First-principles data

[r2SCAN shifted to the HSE06 gap] neodymium oxycyanamide (Nd2O2(CN2)) (P-3m1): ordinary index no at 589 nm (E ⊥ c) = 1.89, n (E ∥ c, λ = 589 nm) = 2.22
[r2SCAN+rVV10 shifted to the HSE06 gap] GaSe2 (P1): refractive index at 589 nm in a direction 42° from the a axis = 2.76, RI at 589 nm (49° from the c axis) = 2.95, n (λ = 589 nm, E at 42° to b) = 4.10
[r2SCAN shifted to the HSE06 gap] K4Nb8SiO18(PO4)4 (P-4m2): ordinary index no at 589 nm (E ⊥ c) = 2.07, n (E ∥ c, λ = 589 nm) = 1.87
[r2SCAN shifted to the HSE06 gap] AgAuGa2O4 (P-6m2): ordinary index no at 589 nm (E ⊥ c) = 2.68, n (E ∥ c, λ = 589 nm) = 2.31
[r2SCAN+rVV10 shifted to the HSE06 gap] beryllium cadmium tin arsenide (BeCdSn2As4) (I-4): ordinary index no at 589 nm (E ⊥ c) = 4.23, n (E ∥ c, λ = 589 nm) = 4.08
[r2SCAN+rVV10 shifted to the HSE06 gap] Ba2PoO (P4/nmm): ordinary index no at 589 nm (E ⊥ c) = 2.53, n (E ∥ c, λ = 589 nm) = 2.40
[r2SCAN shifted to the HSE06 gap] NaTlCa2O4 (Imma): index of refraction for a-polarized light (589 nm) = 2.08, refractive index along the b axis at 589 nm = 2.06, n (E ∥ c, λ = 589 nm) = 2.20
[r2SCAN shifted to the HSE06 gap] RhAsS (Pca21): index of refraction for a-polarized light (589 nm) = 4.65, refractive index along the b axis at 589 nm = 4.61, n (E ∥ c, λ = 589 nm) = 4.62